Compound; Case; Method; Remark; s-projected atomic spin population (PAW sphere) [electrons]; p-projected spin density integrated over the atomic PAW sphere [electrons]
non-crystalline InGaZnO₄ formed by cooling at 3 kelvin per picosecond; "O atom (neighbours Ga at 1.85 Å (which has 3 O), Ga at 1.93 Å (4 O), Ga at 1.94 Å (4 O); 3.0 Å from the defect) at an O vacancy (charge +1; the missing O was bonded to 1 In and 2 Ga; nearest metals Ga at 1.8 Å, Ga at 2.0 Å, In at 2.5 Å, In at 3.2 Å and Ga at 3.7 Å)"; DFT (r2SCAN); "a learned potential made the glass; this form is never the stable one in HSE06"; 0.004; 0.048